DFT results

aluminum tungsten carbide (AlW2C2) (Immm)
functional: RPA@r²SCAN
formation energy from the elements: 0.13 eV atom⁻¹

lanthanum yttrium iron silicide (La2YFe3Si6) (C2/m)
functional: LDA
remark: doubtful: it includes the strain energy of another functional's geometry
E_mix (ref. LaFeSi2 and YFeSi2, both R-3m): 13.39 meV atom⁻¹

magnesium zinc tungsten nitride (MgZn2WN4) (I-42m)
functional: BLYP
remark: doubtful
harmonic mean of the directional hole effective masses: 0.902 m₀

Cu5In (C2/m), +3% biaxial strain in the (001) plane, other dimensions held
functional: PBEsol
N(E) within ~0.2 eV of EF: 0.324 states/eV per atom
⟨σ∥⟩ (tension positive): 7.870 GPa

LaIrH6 (R-3m)
functional: r2SCAN
static k value: 26.8

YAlO2S (P4mm)
functional: PBEsol
remark: without LO-TO splitting
highest phonon wavenumber at q = 0 (without LO–TO splitting): 639 cm-1

Hf2SSe2Te (P3m1), +1.5% uniaxial strain along [11-20]
functional: r²SCAN+D3(BJ)
lattice parameter a: 3.775 Å
c lattice constant: 12.55 Å
calculated density: 7.168 g/cm³
average nearest-neighbor distance ⟨dNN⟩: 2.657 Å
shortest Se–neighbor distance in the first coordination shell: 2.645 Å
longest center-to-vertex distance in the Se coordination polyhedron: 2.697 Å

Zr-Au-Cd compound Zr3Au2Cd (P4/mmm)
functional: PET-OMat-S (machine-learned potential)
lowest zone-center optical phonon frequency (negative if imaginary): 54.46 cm-1

La4Ti4SiGeO18 (Cm)
functional: HISS
volume per atom: 12.4 Å3/atom

α-germanium(II) selenide, +1% uniaxial strain along [010], other dimensions held
functional: r²SCAN+rVV10
average nearest-neighbor distance ⟨dNN⟩: 2.553 Å
shortest Se–neighbor distance in the first coordination shell: 2.553 Å
longest center-to-vertex distance in the Se coordination polyhedron: 2.571 Å

Ca2OTe (P4/nmm)
functional: r2SCAN
volume per atom: 22.9 Å3/atom

silver copper antimonide (AgCuSb) (F-43m), -1.5% biaxial strain in the (001) plane
functional: BEEF-vdW
volume per atom: 20.5 Å3/atom

K3WO3F3 (R3)
functional: PBEsol
lowest zone-center optical phonon frequency (negative if imaginary): 79.52 cm-1
orientationally averaged electronic relative permittivity εr,∞: 2.460
isotropically averaged refractive index n(λ → ∞): 1.569
signed birefringence (nε − nω): -0.069

Sr2Lu2Cu2SeS5 (Cm)
functional: PET-OMAD-S (machine-learned potential)
incompressibility: 58 GPa

KGaPH (P3m1)
functional: LDA
theoretical energy band gap: 1.77 eV

SiN2 (Pa-3), +2.4% biaxial strain in the (001) plane
functional: GFN1-xTB (tight binding)
theoretical smallest direct gap: 6.799 eV

Ti-Cr-Ru compound TiCrRu6 (P4/mmm)
functional: r2SCAN
formation energy from the elements: -0.03 eV atom⁻¹

In2Al2P3As (R3m), +3% biaxial strain in the (0001) plane, other dimensions held
functional: PBEsol
strain-induced change in total energy: 21.39 meV atom⁻¹
⟨σ∥⟩ (tension positive): 4.561 GPa

Nb-Rh-Cu compound NbRh2Cu (P4/mmm)
functional: HSE06
Debye temperature from elastic constants: 440.3 K

Y2InO (R-3m)
functional: PBEsol
N(E) within ~0.2 eV of EF: 0.344 states/eV per atom
mean Fermi speed: 5.034 10⁵ m/s
isotropic shear modulus μ (Hill approximation): 55.63 GPa
E_Hill: 138.8 GPa
elastic constant C11: 169.7 GPa
elastic constant C12: 43.95 GPa

CoNiMn2 (P4/mmm)
functional: HSE06
volume per atom: 12.5 Å3/atom

Mn-Ir compound MnIr3 (P4/mmm), +0.75% biaxial strain in the (110) plane
functional: PBEsol+DMFT
remark: not the ground state
maximum PM-phase persistent d-shell moment: 1.750 μB
max. d-shell μ_inst: 2.618 μB
ratio of the quasiparticle effective mass to the band mass: 2.461

Ca2PF (Pmmn), +3% biaxial strain in the (001) plane
functional: MS1
strain-induced change in total energy: 12.53 meV atom⁻¹
⟨σ∥⟩ (tension positive): 2.972 GPa

Pd2Cd3 (P-3m1)
functional: HISS
theoretical energy band gap: 0.00 eV